Computed values

crystal & system & method & remark & quadrupole coupling C_Q of ¹⁷O [MHz] \\
\hline
a-InGaZnO$_4$ (low density, 5.24 g/cc) & O atom (bonded to 1 In and 3 Zn; to 2 In and 2 Zn without the defect; 3.96 Å from the defect) at an O vacancy holding one H (charge +1; as H on metal; the missing O was bonded to 1 In, 1 Ga and 1 Zn; nearest metals Ga at 1.6 Å, Zn at 2.1 Å, In at 2.5 Å, Zn at 3.0 Å and In at 3.6 Å) & LAK on r²SCAN geometries & such values missed their lab check; a learned potential made the glass & -2.91 \\